Simulation summary

Au7Mg12Ca2 (P-6)
functional: r²SCAN
ΔE_f: -0.56 eV/atom